DFT results

Calculations on orthorhombic NiSi<sub>3</sub>Sr<sub>2</sub> [Pmm2] with SevenNet-l3i5 (machine-learned potential) yield a formation energy of -0.47 eV/atom.

With r2SCAN+rVV10, we obtain for orthorhombic ordered Sn<sub>0.4</sub>Ge<sub>0.3</sub>Si<sub>0.3</sub> [Imm2] (remark: doubtful: it includes the strain energy of another functional's geometry) a formation energy of 0.11 eV/atom.

Calculations on β-CdP<sub>2</sub> [P4<sub>3</sub>2<sub>1</sub>2] with DFT-PBEsol yield a formation energy of -0.12 eV/atom.

Calculations on La2IrAg [P4/mmm] with MACE-MPA-0 (machine-learned potential) yield a formation energy of -0.45 eV/atom.

With DFT (LDA), we obtain for tetragonal Ag<sub>2</sub>HgSiTe<sub>4</sub> [I-42m] a formation energy of -0.04 eV/atom.

With SevenNet-l3i5 (machine-learned potential), we obtain for tetragonal Pd<sub>5</sub>V<sub>2</sub>Zn [I4/mmm] a formation energy of -0.23 eV/atom.

With r2SCAN+SOC, we obtain for tetragonal AlSiY [I4<sub>1</sub>md] a formation energy of -0.68 eV/atom.

Calculations on rhombohedral Br<sub>6</sub>Li<sub>2</sub>PTl [R-3] with hybrid DFT (HSE06) yield a formation energy of -0.99 eV/atom.

With hybrid DFT (HSE06), we obtain for orthorhombic AsGa<sub>2</sub>O<sub>8</sub>Ta [Cmmm] a formation energy of -1.96 eV/atom.

With WC, we obtain for rhombohedral BaCoF<sub>6</sub> [R-3m] (remark: doubtful: it includes the strain energy of another functional's geometry) a formation energy of -2.52 eV/atom.

Calculations on orthorhombic Al<sub>3</sub>PtTaTi [Amm2] with vdW-DF3-opt1 yield a formation energy of -0.55 eV/atom.

Calculations on monoclinic Ba<sub>2</sub>ClN<sub>2</sub> [C2/c] with hybrid DFT (HSE06) yield a formation energy of -1.23 eV/atom.